Simulation summary

## gaseous PbF3, name: lead trifluoride
ωB97M-V without VV10//ωB97X-D3(BJ) results
remark: not checked against measurements
mean static electronic polarizability: 6.50 Å³

## gaseous SnHBr3, name: tribromohydridotin
ωB97M-V without VV10//ωB97X-D3(BJ) results
remark: not checked against measurements
mean static electronic polarizability: 15.5 Å³

## gaseous MoOClI, name: chloroiodooxomolybdenum
ωB97M-V without VV10//ωB97X-D3(BJ) results
remark: not checked against measurements
mean static electronic polarizability: 13.6 Å³

## gaseous SiH3Me, name: methylsilane
ωB97M-V without VV10//ωB97X-D3(BJ) results
remark: not checked against measurements
mean static electronic polarizability: 6.38 Å³

## gaseous SiCl(NHMe), name: chloro(methylamido)silicon
ωB97M-V without VV10//ωB97X-D3(BJ) results
remark: not checked against measurements
mean static electronic polarizability: 10.0 Å³

## gaseous RhCp(CO)(OH2), name: aqua(carbonyl)(cyclopentadienyl)rhodium
ωB97M-V without VV10//ωB97X-D3(BJ) results
remark: not checked against measurements
mean static electronic polarizability: 16.6 Å³

## gaseous BHF, name: fluorohydridoboron
ωB97M-V without VV10//ωB97X-D3(BJ) results
remark: not checked against measurements
mean static electronic polarizability: 3.03 Å³

## gaseous Se(CF3), name: (trifluoromethyl)selenium
ωB97M-V without VV10//ωB97X-D3(BJ) results
remark: not checked against measurements
mean static electronic polarizability: 6.31 Å³

## gaseous Zn(CF3)2, name: bis(trifluoromethyl)zinc
ωB97M-V without VV10//ωB97X-D3(BJ) results
remark: not checked against measurements
mean static electronic polarizability: 8.11 Å³

## gaseous MoCl4(OtBu), name: (tert-butoxo)tetrachloromolybdenum
ωB97M-V without VV10//ωB97X-D3(BJ) results
remark: not checked against measurements
mean static electronic polarizability: 23.7 Å³

## gaseous SiCl2BrI, name: bromodichloroiodosilane
ωB97M-V without VV10//ωB97X-D3(BJ) results
remark: not checked against measurements
mean static electronic polarizability: 15.8 Å³

## gaseous Mg(vinyl)Cl, name: chloro(vinyl)magnesium
ωB97M-V without VV10//ωB97X-D3(BJ) results
remark: not checked against measurements
mean static electronic polarizability: 9.53 Å³

## gaseous GeHMe2, name: hydridodimethylgermanium
ωB97M-V without VV10//ωB97X-D3(BJ) results
remark: not checked against measurements
mean static electronic polarizability: 9.31 Å³

## gaseous SnHEt3, name: triethylhydridotin
ωB97M-V without VV10//ωB97X-D3(BJ) results
remark: not checked against measurements
mean static electronic polarizability: 17.4 Å³

## gaseous RuEt(CO)2, name: dicarbonyl(ethyl)ruthenium
ωB97M-V without VV10//ωB97X-D3(BJ) results
remark: not checked against measurements
mean static electronic polarizability: 13.9 Å³

## gaseous Rh(EtCp)2, name: bis(ethylcyclopentadienyl)rhodium
ωB97M-V without VV10//ωB97X-D3(BJ) results
remark: not checked against measurements
mean static electronic polarizability: 27.8 Å³

## gaseous CH3OO, name: methylperoxyl radical
ωB97M-V without VV10//ωB97X-D3(BJ) results
remark: not checked against measurements
mean static electronic polarizability: 3.82 Å³

## gaseous Ta(NMe2)2, name: bis(dimethylamido)tantalum
ωB97M-V without VV10//ωB97X-D3(BJ) results
remark: not checked against measurements
mean static electronic polarizability: 21.1 Å³

## gaseous AlH2(OSiH3), name: dihydrido(siloxo)aluminium
ωB97M-V without VV10//ωB97X-D3(BJ) results
remark: not checked against measurements
mean static electronic polarizability: 8.50 Å³

## gaseous SnF2Cl, name: chlorodifluorotin
ωB97M-V without VV10//ωB97X-D3(BJ) results
remark: not checked against measurements
mean static electronic polarizability: 7.81 Å³

## gaseous TaBr4, name: tantalum tetrabromide
ωB97M-V without VV10//ωB97X-D3(BJ) results
remark: not checked against measurements
mean static electronic polarizability: 19.6 Å³

## gaseous SeF3, name: selenium trifluoride
ωB97M-V without VV10//ωB97X-D3(BJ) results
remark: not checked against measurements
mean static electronic polarizability: 4.75 Å³

## gaseous ZrF4(thf), name: tetrafluoro(tetrahydrofuran)zirconium
ωB97M-V without VV10//ωB97X-D3(BJ) results
remark: not checked against measurements
mean static electronic polarizability: 12.8 Å³

## gaseous AsCl2(NCO), name: dichloro(isocyanato)arsine
ωB97M-V without VV10//ωB97X-D3(BJ) results
remark: not checked against measurements
mean static electronic polarizability: 11.7 Å³